DFT results

Within r²SCAN with semicore states, an O atom (bonded to 4 In at 2.06 to 2.51 Å) in amorphous 3:1:1 indium-gallium-zinc oxide (defect-free, melt-quenched sample 3) (remark: such values missed their lab check; a learned potential made the glass) is found to have a quadrupole coupling C_Q of ¹⁷O of 2.68 MHz.

An O atom (bonded to 3 Ga; 2.64 Å from the defect) at interstitial H (charge +1; as a hydroxyl; nearest metals Ga at 2.4 Å, Ga at 2.6 Å, Ga at 2.6 Å, Ga at 2.8 Å and Ga at 3.4 Å) in amorphous Ga-Zn-O with Ga:Zn = 5:1 was studied in HSE06 on r²SCAN geometries (remark: such values missed their lab check; a learned potential made the glass; includes a lasting rearrangement of the glass), where its quadrupole coupling C_Q of ¹⁷O equals 5.25 MHz.

An O atom (bonded to 4 In at 2.29 to 2.33 Å) in amorphous In-Ga-O with In:Ga = 3:1 (defect-free, melt-quenched sample 4) was studied in r²SCAN with semicore states (remark: such values missed their lab check; a learned potential made the glass; the sign means little, as η is near 1), where its quadrupole coupling C_Q of ¹⁷O equals 2.60 MHz.

An O atom (bonded to 1 In, 1 Ga and 1 Zn; 2.98 Å from the defect) at an O vacancy holding one H (charge -1; as H on metal; the missing O was bonded to 2 In and 1 Zn; nearest metals Zn at 1.4 Å, Ga at 1.5 Å, In at 2.4 Å, Zn at 2.9 Å and Zn at 3.5 Å) in InGaZnO4 quenched into the amorphous state at 3 K ps⁻¹ was studied in r²SCAN (remark: such values missed their lab check; a learned potential made the glass; metals trap two of the electrons, and in HSE06 such forms are almost never as stable as charge +1), where its quadrupole coupling C_Q of ¹⁷O equals 4.16 MHz and its field-gradient asymmetry η equals 0.53.